With the study of doping limits (r2SCAN, against HSE06's band edges), we obtain for Cd8Se7S in F-43m an upper limit of the Fermi level under n-type doping, measured down from the CBM of -1.02 eV, a p-type pinning level E_pin − E_VBM of -0.13 eV and a minimum of the electron and hole doping limits of -1.02 eV.
Calculations on Mg2HgTe3 in Imm2 with the study of doping limits (r2SCAN+rVV10, against HSE06's band edges) yield an upper limit of the Fermi level under n-type doping, measured down from the CBM of 0.30 eV.
With the study of doping limits (r2SCAN, against HSE06's band edges), we obtain for Cu9SbAs2S12 in I-42m an upper limit of the Fermi level under n-type doping, measured down from the CBM of -0.01 eV and a p-type pinning level E_pin − E_VBM of -1.16 eV.
With the study of doping limits (r2SCAN, against HSE06's band edges), we obtain for Sc2TiO5 in Cmc21 an upper limit of the Fermi level under n-type doping, measured down from the CBM of 0.49 eV and a p-type pinning level E_pin − E_VBM of 2.62 eV.